Computed values

With r²SCAN, we obtain for the (11-20) surface of Ge5S2Se2Te (R3m) (7.8 Å film) an electron affinity of 3.95 eV.
Calculations on fluorine substituting for nitrogen (F_N) in molybdenum mononitride (Pm-3m) (site fraction 1/12) with HSE06 yield a density of states within about 0.4 eV of the Fermi level of 0.313 states/eV per atom.
With r2SCAN+rVV10, we obtain for tantalum substituting for cobalt (Ta_Co) in B2 cobalt monosilicide (site fraction 1/16) (remark: doubtful) a substitution energy of 1.66 eV.
With PET-OMat-S (machine-learned potential), we obtain for SrPb4Se4S (Immm) a transverse speed of sound in a polycrystal of 1.841 km/s and an elastic Debye temperature of 197.1 K.
Calculations on the (11-20) MgYAlGe2 surface (P3m1) (4.2 Å slab) with r²SCAN yield a mean distance to the nearest neighbour of 2.601 Å, a distance between the film's outermost nuclei of 2.415 Å and a shortest distance between two atoms of 2.497 Å.
Calculations on MoW4Al (C2/m) with r²SCAN yield a bulk modulus of 261 GPa.
Calculations on a neutral Ge-on-Al antisite (next to 3 Ge and 1 Pt) in Y2PtAl6Ge4 (R-3m) (52-atom cell) with SOGGA11 yield a density of states within about 0.4 eV of the Fermi level of 0.268 states/eV per atom.
With LDA, we obtain for the (101) Y2SiS surface (I4_1/amd) (10.1 Å slab) (remark: doubtful: it includes the strain energy of another functional's geometry) a surface energy of 1.43 J/m2.
With r2SCAN+rVV10, we obtain for iron substituting for platinum (Fe_Pt) in PtNi3CuAl3 (P4mm) (site fraction 1/4) a density of states within about 0.4 eV of the Fermi level of 0.450 states/eV per atom, a spin polarisation near the Fermi level of -10.02 %, a net spin moment of the cell of 2.561 μB and a largest spin moment on one atom of 2.817 μB.
With GGA-PBEsol, we obtain for manganese substituting for iridium (Mn_Ir) (site 2 of 2) in Zr2CrIr2CuAl2 (P-4m2) (site fraction 1/8) a substitution energy of 1.60 eV.
Calculations on CoPd2 (I4/mmm) with HSE06 (remark: doubtful: it includes the strain energy of another functional's geometry) yield an energy of formation of -0.36 eV/atom.
Calculations on cobalt substituting for silver (Co_Ag) in LaAgSeTe (P2_1/c) (25% Co-doped) with LDA yield a net spin moment of the cell of 2 μB and a largest spin moment on one atom of 1.649 μB.
With r2SCAN+D3(BJ), we obtain for NbTi2Mo2S10 (Cm) a lattice constant a of 27.45 Å, a lattice constant b of 3.249 Å, a lattice constant c of 6.297 Å, a density of 4.192 g/cm³, a mean distance to the nearest neighbour of 2.416 Å and a β of the conventional cell of 98.38 °.
With MACE-MPA-0 (machine-learned potential), we obtain for a neutral antimony interstitial (Sb_i) in ordered In0.125Ga0.875P0.125Sb0.875 (Cm) (32-atom simulation cell, with respect to the elemental phases) a defect formation energy of 2.35 eV.
Calculations on Ag4Al7 (C2/m) with PET-OMAD-S (machine-learned potential) yield a volume of 16.2 Å³/atom.
With BLYP, we obtain for Ag substituting for Mg in geikielite (MgTiO3) (R-3) (1 in 8) (remark: doubtful: it includes the strain energy of another functional's geometry) a substitution energy of 6.76 eV.
With r²SCAN, we obtain for the (10-10) ThNiAl surface (P-62m) (6.0 Å slab) a mean distance to the nearest neighbour of 2.633 Å, a distance between the film's outermost nuclei of 4.837 Å and a shortest distance between two atoms of 2.497 Å.
With r²SCAN, we obtain for the (11-20) ordered Sr0.5Ca0.5CuAs surface (P-3m1) (8.3 Å slab) an ionization energy of 3.60 eV.
Calculations on AgGaSe2O8 (C2/m) with GGA-PBEsol yield a shear modulus (Hill average) of 23.93 GPa, a Young's modulus (Hill average) of 60.96 GPa, a Poisson's ratio (Hill average) of 0.274, a longitudinal speed of sound in a polycrystal of 4.014 km/s, a transverse speed of sound in a polycrystal of 2.240 km/s and an elastic Debye temperature of 312.2 K.
With PBE0, we obtain for Cd4Zn4SeO7 (Cm) (near configuration) (remark: doubtful) a calculated widest gap near the Fermi level of 0.799 eV and a calculated gap between filled and empty levels of 0.799 eV.
Calculations on the (110) LaPSe surface (Pnma) (10.3 Å slab) with TASK yield an ionization energy of 3.66 eV.
Calculations on a neutral Al vacancy (site 7 of 7) in Al7P6As (R3m) (56-atom cell, from the pure elements) with r2SCAN+rVV10 (remark: doubtful: it includes the strain energy of another functional's geometry) yield a defect formation energy of 5.26 eV.
With GGA-PBEsol, we obtain for the (001) HfZrCuSi4 surface (Cmcm) (7.3 Å slab) a work function of 4.37 eV.
Calculations on the (0001) Pt3AuSb8 surface (R-3) (3.8 Å slab) with HSE06 (remark: doubtful: it includes the strain energy of another functional's geometry) yield a surface energy of 0.57 J/m2.
Calculations on a two-dimensional crystal of NbSeTe (R3m) (3-layer slab) with LDA yield a cleavage energy of 0.36 J/m2.
With r2SCAN+SOC, we obtain for ordered W2SnTe0.5S3.5Se2 (P1) (near configuration) (remark: doubtful: it includes the strain energy of another functional's geometry) an interaction energy of the pair (negative for attraction) of 0.418 eV.
With PET-MAD-S 1.6 (machine-learned potential), we obtain for lead substituting for aluminum (Pb_Al) in ordered Hf0.5Ti1.5Al (P-3m1) (site fraction 1/12) a substitution energy of 0.83 eV.
With WC, we obtain for a (010) film of VHf3NbC5 (about 9 Å thick (on the ordered crystal's own axes), with W for the outermost Nb) a work function of 3.63 eV.
Calculations on Y3PdZn2 (P4/mmm) with GGA-PBEsol yield an elastic constant C33 of 109.0 GPa, an elastic constant C44 of 41.93 GPa, a Poisson's ratio (Hill average) of 0.289, a longitudinal speed of sound in a polycrystal of 4.405 km/s, a transverse speed of sound in a polycrystal of 2.398 km/s and an elastic Debye temperature of 286.9 K.
Calculations on a neutral K vacancy in K2NaCrF6 (Fm-3m) (30-atom cell) with PBEsol+U yield a net spin moment of the cell of 8 μB and a largest spin moment on one atom of 2.739 μB.
With r2SCAN+SOC, we obtain for a neutral Sn vacancy in Ba2Ag4SnGe3 (P-4m2) (40-atom cell) a density of states within about 0.4 eV of the Fermi level of 0.493 states/eV per atom.
With r²SCAN, we obtain for the (001) surface of RhSbS (P213) (6.0 Å film) an electron affinity of 4.53 eV.